Calculated properties

Crystal  Symmetry  Method  Result
triclinic C22H34N2Ni2O20  P-1  r2SCAN+rVV10 shifted to the HSE06 gap  refractive index n at 27° from [100] (λ = 589 nm) 1.50; n(589 nm) at 25° from the b axis 1.77; n (λ = 589 nm, E at 25° to c) 1.78
NiMnV4O12  C2  r2SCAN+U shifted to the HSE06 gap  n (λ = 589 nm, E at 4° to c) 2.15; real part of the refractive index for E ∥ b at 589 nm 2.35; principal refractive index at 589 nm (axis close to the bc-plane normal) 2.37
tetragonal Ac2O2Te  I4/mmm  r2SCAN shifted to the HSE06 gap + SOC  real part of the refractive index at 589 nm with the electric field perpendicular to c 2.57; refractive index at 589 nm for light polarized along c 2.39
monoclinic MnGeI4  C2/m  r2SCAN+U+rVV10 shifted to the HSE06 gap  principal refractive index at 589 nm (axis close to the bc-plane normal) 2.58; n (λ = 589 nm, E at 6° to c) 2.74; real part of the refractive index for E ∥ b at 589 nm 2.74
trigonal IrGaFeO6  P-31c  r2SCAN+U shifted to the HSE06 gap  real part of the refractive index at 589 nm with the electric field perpendicular to c 3.70; refractive index at 589 nm for light polarized along c 3.28
Sr4FeMoO8  C2/m  r2SCAN+U shifted to the HSE06 gap  n(589 nm) at 3° from the b axis 2.24; refractive index n at 45° from [100] (λ = 589 nm) 2.28; n (λ = 589 nm, E at 44° to c) 2.59
tetragonal CaCm2S4  I-42d  r2SCAN shifted to the HSE06 gap  real part of the refractive index at 589 nm with the electric field perpendicular to c 2.79; refractive index at 589 nm for light polarized along c 2.81
trigonal HgPtCs2H6  P-3m1  r2SCAN shifted to the HSE06 gap  real part of the refractive index at 589 nm with the electric field perpendicular to c 1.78; refractive index at 589 nm for light polarized along c 1.83